Computed values

orthorhombic CuHfNiSn4Zr (Pmm2, No. 25)
functional: LDA
density of states within about 0.2 eV of the Fermi level: 0.569 states/eV per atom